1. elementary step cyclo[C(CH$_2$CH$_3$)CH$_2$CH$_2$CH$_2$CH$_2$CH$_2$]* → cyclo[C(CH$_2$CH$_3$)CH$_2$CH$_2$CH$_2$CH$_2$CH]* + H* on the Ru(0001) surface: harmonic transition-state theory on r2SCAN+rVV10//rev-vdW-DF2 (remark: the same calculation in rev-vdW-DF2 missed its lab check on barriers) decadic logarithm of the forward rate coefficient in s⁻¹ at 200 °C 7.8, decadic logarithm of the forward rate coefficient in s⁻¹ at 300 °C 8.7, decadic logarithm of the forward rate coefficient in s⁻¹ at 400 °C 9.3, base-10 logarithm of the per-site reverse rate constant in s⁻¹ at 300 °C and unit coverages 1.3
2. reaction Ti(N(CH3)2)Cl* → TiCl* + N(CH3)2* on Si-terminated C54-TiSi2(111): harmonic transition-state theory on r2SCAN+rVV10//rev-vdW-DF2 (remark: the same calculation in rev-vdW-DF2 missed its lab check on barriers) decadic logarithm of the forward rate coefficient in s⁻¹ at 200 °C 10.7, decadic logarithm of the forward rate coefficient in s⁻¹ at 300 °C 11.1, decadic logarithm of the forward rate coefficient in s⁻¹ at 400 °C 11.3, base-10 logarithm of the per-site reverse rate constant in s⁻¹ at 300 °C and unit coverages 10.9
3. reaction MoH* + H* → Mo* + H$_2$* on Mo(111): harmonic transition-state theory on RPBE//rev-vdW-DF2 (remark: a lower minimum lies just before the saddle; only an estimate, as no saddle converged) log10(k$_f$/s⁻¹) at 200 °C, per site at unit coverages 2.7, log10(k$_f$/s⁻¹) at 300 °C, per site at unit coverages 4.7, log10(k$_f$/s⁻¹) at 400 °C, per site at unit coverages 6.1
4. CH$_3$CHCH$_2$* → CH$_3$CHCH* + H* on the Al-terminated θ-CuAl$_2$(001) surface: harmonic transition-state theory on r2SCAN+rVV10//rev-vdW-DF2 (remark: the same calculation in rev-vdW-DF2 missed its lab check on barriers) decadic logarithm of the forward rate coefficient in s⁻¹ at 200 °C -1.8, decadic logarithm of the forward rate coefficient in s⁻¹ at 300 °C 0.8, decadic logarithm of the forward rate coefficient in s⁻¹ at 400 °C 2.6, base-10 logarithm of the per-site reverse rate constant in s⁻¹ at 300 °C and unit coverages 1.6, reactive sticking coefficient at 300 °C (log10) -5.5
5. OSiO(ads) → SiO(ads) + O(ads) on Al-terminated Al$_3$Ti(110): harmonic transition-state theory on optB88-vdW//rev-vdW-DF2 (remark: the same calculation in rev-vdW-DF2 missed its lab check on barriers; the surface itself rearranges) decadic logarithm of the forward rate coefficient in s⁻¹ at 200 °C 10.1, decadic logarithm of the forward rate coefficient in s⁻¹ at 300 °C 10.7, decadic logarithm of the forward rate coefficient in s⁻¹ at 400 °C 11.1
6. SiH$_2$N(CH$_3$)$_2$* dissociation to SiHN(CH$_3$)$_2$* and H* on NiSi(010) with mixed Ni/Si termination (indexed with b < a < c): harmonic transition-state theory on rev-vdW-DF2 (remark: this method missed its lab check on barriers) decadic logarithm of the forward rate coefficient in s⁻¹ at 200 °C 11.9, decadic logarithm of the forward rate coefficient in s⁻¹ at 300 °C 12.2, decadic logarithm of the forward rate coefficient in s⁻¹ at 400 °C 12.4, base-10 logarithm of the per-site reverse rate constant in s⁻¹ at 300 °C and unit coverages 8.3
7. CH$_3$CHCH(ads) → CH$_3$CCH(ads) + H(ads) on Si-terminated TaSi$_2$(10$\bar{1}$2): harmonic transition-state theory on RPBE//rev-vdW-DF2 decadic logarithm of the forward rate coefficient in s⁻¹ at 200 °C 4.5, decadic logarithm of the forward rate coefficient in s⁻¹ at 300 °C 5.9, decadic logarithm of the forward rate coefficient in s⁻¹ at 400 °C 6.8, base-10 logarithm of the per-site reverse rate constant in s⁻¹ at 300 °C and unit coverages 6.3
8. the reaction RhCp(CO)2* → RhCp(CO)* + CO* on Rh(111) precovered with 10.2 O per nm², 1.57 nm² cell: harmonic transition-state theory on rev-vdW-DF2 (remark: this method missed its lab check on clean surfaces' barriers; may be too fast, as any rise to the separated fragments isn't counted) decadic logarithm of the forward rate coefficient in s⁻¹ at 200 °C 9.6, decadic logarithm of the forward rate coefficient in s⁻¹ at 300 °C 10.1, decadic logarithm of the forward rate coefficient in s⁻¹ at 400 °C 10.4, log₁₀ of the reaction probability per gas-surface collision at 300 °C, without blocking by the layer 0.0
9. OCHNCHO* dissociation to OCHNCO* + H* at the (111) surface of copper: harmonic transition-state theory on optB88-vdW//rev-vdW-DF2 (remark: the same calculation in rev-vdW-DF2 missed its lab check on barriers) decadic logarithm of the forward rate coefficient in s⁻¹ at 200 °C -1.3, decadic logarithm of the forward rate coefficient in s⁻¹ at 300 °C 1.3, decadic logarithm of the forward rate coefficient in s⁻¹ at 400 °C 3.1, base-10 logarithm of the per-site reverse rate constant in s⁻¹ at 300 °C and unit coverages 8.6
10. CH$_3$C(O)CHCHCHCH* dissociation to CH$_3$C(O)CHCCHCH* + H* at the (111) surface of iridium: harmonic transition-state theory on r2SCAN+rVV10//rev-vdW-DF2 (remark: the same calculation in rev-vdW-DF2 missed its lab check on barriers) decadic logarithm of the forward rate coefficient in s⁻¹ at 200 °C 10.8, decadic logarithm of the forward rate coefficient in s⁻¹ at 300 °C 11.3, decadic logarithm of the forward rate coefficient in s⁻¹ at 400 °C 11.6, base-10 logarithm of the per-site reverse rate constant in s⁻¹ at 300 °C and unit coverages 6.3
11. the reaction ZnF2* → ZnF* + F* on W(110): harmonic transition-state theory on rev-vdW-DF2 (remark: this method missed its lab check on barriers; an adsorbate has partly split; no saddle, as the path falls straight to the products) decadic logarithm of the forward rate coefficient in s⁻¹ at 200 °C 12.0, decadic logarithm of the forward rate coefficient in s⁻¹ at 300 °C 12.0, decadic logarithm of the forward rate coefficient in s⁻¹ at 400 °C 12.0
12. reaction Ti(CH3NCH2)(N(CH3)2)Cl2* → Ti(N(CH3)2)Cl2* + CH3NCH2* on Al-terminated γ-TiAl(110): harmonic transition-state theory on rev-vdW-DF2 (remark: this method missed its lab check on barriers) decadic logarithm of the forward rate coefficient in s⁻¹ at 200 °C 7.4, decadic logarithm of the forward rate coefficient in s⁻¹ at 300 °C 8.5, decadic logarithm of the forward rate coefficient in s⁻¹ at 400 °C 9.3, base-10 logarithm of the per-site reverse rate constant in s⁻¹ at 300 °C and unit coverages 8.3
13. the reaction cyclo[C(CH)CCCHCH]* → CHCCHCHCC* on Si-terminated PtSi(011) (axes b < a < c): harmonic transition-state theory on RPBE//rev-vdW-DF2 decadic logarithm of the forward rate coefficient in s⁻¹ at 200 °C -11.7, decadic logarithm of the forward rate coefficient in s⁻¹ at 300 °C -7.2, decadic logarithm of the forward rate coefficient in s⁻¹ at 400 °C -4.0, log10 of the reverse rate constant in s⁻¹ at 300 °C -6.4
14. decomposition of adsorbed SiCl$_3$OC(CH$_3$)(CHC(CH$_3$)(O)) to adsorbed acetylacetonate and adsorbed SiCl$_3$ on the silicon-terminated (011) face of RhSi in the MnP structure (indexed with b < a < c), acac: acetylacetonate: harmonic transition-state theory on rev-vdW-DF2 (remark: this method missed its lab check on barriers; a lower, chelated state may have been missed) decadic logarithm of the forward rate coefficient in s⁻¹ at 200 °C -3.3, decadic logarithm of the forward rate coefficient in s⁻¹ at 300 °C -0.4, decadic logarithm of the forward rate coefficient in s⁻¹ at 400 °C 1.7
15. reaction Ru(tmm)* → Ru(CH2C(CH)CH2)* + H* on Al-terminated RuAl(100) precovered with 1.9 tmm per nm², 1.07 nm² cell, tmm: trimethylenemethane: harmonic transition-state theory on r2SCAN+rVV10//rev-vdW-DF2 (remark: the same calculation in rev-vdW-DF2 missed its lab check on clean surfaces' barriers; the barrier may be too low, as DFT didn't follow the whole path; may be too fast, as any rise to the separated fragments isn't counted) decadic logarithm of the forward rate coefficient in s⁻¹ at 200 °C -5.2, decadic logarithm of the forward rate coefficient in s⁻¹ at 300 °C -2.1, decadic logarithm of the forward rate coefficient in s⁻¹ at 400 °C 0.1
16. splitting of surface-bound CH$_2$NH$_2$ into surface-bound CH$_2$NH and one hydrogen adatom on the molybdenum/silicon-terminated (110) face of tetragonal MoSi$_2$: harmonic transition-state theory on RPBE//rev-vdW-DF2 decadic logarithm of the forward rate coefficient in s⁻¹ at 200 °C 0.0, decadic logarithm of the forward rate coefficient in s⁻¹ at 300 °C 2.1, decadic logarithm of the forward rate coefficient in s⁻¹ at 400 °C 3.7, base-10 logarithm of the per-site reverse rate constant in s⁻¹ at 300 °C and unit coverages -0.2